Calculated properties

DD-PBE0 on r²SCAN geometries predicts that aluminum interstitial in amorphous Al2SiO5 (total cell charge 0, mean over cells of the lowest-energy site) (remark: not checked against measurements; a learned potential made the glass) has a solution energy relative to a free Al atom of -1.84 eV.
r²SCAN+rVV10 predicts that one Ne atom in TiO2 glass (lowest-energy site in one cell, centered 2.33 Å from the nearest atom of the pristine glass, shortest contact Ne–O 2.44 Å) (remark: not checked against measurements; a learned potential made the glass) has an E_sol (vs. free gas, < 0 if bound) of 0.17 eV and a zero-point energy (ZPE) contribution to the energy of solution of 0.03 eV.
HSE06 on r²SCAN geometries gives an extra Ag atom in hydrogenated amorphous silicon, with 10% H (charge +1, Fermi level at mid-gap, mean over cells' lowest sites) (remark: not checked against measurements; a learned potential made the glass; the glass settled further in some cells) a solution energy relative to a free Ag atom of -2.00 eV.
HSE06 on r²SCAN geometries gives Rh interstitial in hydrogenated amorphous silicon nitride (a-SiN:H, 20 at.% H) (total charge +1, E_F halfway between the band edges, sample mean over cells with the metal at each cell's lowest-energy site) (remark: not checked against measurements; the glass is a bond-switching model; the glass settled further in some cells) a solution energy relative to a free Rh atom of -3.12 eV.
PBEsol on r²SCAN geometries predicts that an extra In atom in amorphous Ta50Si20N30 (relaxed from the largest voids, mean over sites) (remark: not checked against measurements; a learned potential made the glass; the glass settled further at some sites) has an E_sol vs. bulk In of 1.58 eV.
r2SCAN predicts that C trapped at a vacancy in W [Im-3m] (C next to 5 W, including the vacancy's formation, C taken from CH4 with release of H2) (remark: not checked against measurements) has a solution energy E_sol excluding zero-point energy of 4.84 eV and a ZPE-corrected solution energy of 4.28 eV.
r²SCAN+rVV10 predicts that one HCl molecule in amorphous hydrogenated carbon (a-C:H) containing 36 at.% hydrogen (C96H54 model) (at the minimum-energy site of one simulation cell, centre 2.72 Å from the closest atom of the guest-free glass, closest contact H···H = 2.26 Å) (remark: not checked against measurements; the glass is a bond-switching model; for the intact gas, which may also react with the glass) has an E_sol (vs. free gas, < 0 if bound) of -0.49 eV and a zero-point energy (ZPE) contribution to the energy of solution of 0.04 eV.
HSE06 on r²SCAN geometries predicts that an extra Li atom in amorphous SiO2 (charge +1, Fermi level at mid-gap, mean over cells' lowest sites) (remark: not checked against measurements; a learned potential made the glass) has a solution energy relative to a free Li atom of -3.56 eV.
r²SCAN+rVV10 gives one H2O molecule in amorphous SiCN:H dielectric whose H atomic fraction is 39% (represented by Si36N22C28H54) (lowest-energy site in one cell, centered 1.84 Å from the nearest atom of the pristine glass, shortest contact O–H 1.83 Å) (remark: not checked against measurements; the glass is a bond-switching model; for the intact gas, which may also react with the glass) an E_sol (vs. free gas, < 0 if bound) of -0.67 eV and a zero-point energy (ZPE) contribution to the energy of solution of 0.09 eV.
r²SCAN+rVV10 on r²SCAN geometries predicts that lanthanum interstitial in amorphous Si2N2O (total charge +2, E_F halfway between the band edges, sample mean over cells with the metal at each cell's lowest-energy site) (remark: not checked against measurements; a learned potential made the glass; charge or spin leaves the guest in some cells; the guest binds to a flaw of the glass in some cells; the glass settled further in some cells) has an E_sol vs. bulk La of -1.11 eV and a solution energy relative to a free La atom of -5.32 eV.
PBE0-D3(BJ) on r²SCAN+rVV10 geometries predicts that one Cl2 molecule in amorphous SiOCN containing 11 atomic percent hydrogen (modeled as Si40O40N18C10H14) (lowest-energy site in one cell, centered 3.25 Å from the nearest atom of the pristine glass, shortest contact Cl–H 2.90 Å) (remark: not checked against measurements; the glass is a bond-switching model; for the intact gas, which may also react with the glass) has an E_sol (vs. free gas, < 0 if bound) of -0.58 eV.
r²SCAN+rVV10 on rescaled r²SCAN geometries gives P trapped at a vacancy of Ti in orthorhombic TiSi2 [Fddd, no. 70] (P neighbors: 7 Si + 4 Ti, one Si relocated (Si site → Ti site), incl. vacancy formation energy, μ(P) from P2(g), μ(Ti) from elemental Ti) (remark: not checked against measurements) a solution energy E_sol excluding zero-point energy of 3.12 eV and a solution energy including r2SCAN zero-point energy of 3.14 eV.